Calculated properties

We ran r2SCAN on Sr2ZnO3 (Immm) and found that its hole effective mass (harmonic mean over directions) is 1.716 m₀. When Zn2ScAl3O8 (R-3m) is calculated with MACE-MPA-0 (machine-learned potential), the bulk elastic modulus is 180 GPa. When SrLaZn2Si2 (P-3m1) is calculated with r2SCAN, the resistivity ρ at 300 K is 75.8 μΩ-cm. We ran vdW-DF2 on Si4As7N (R3) and found that its N(E) within ~0.4 eV of EF is 0.392 states/eV per atom.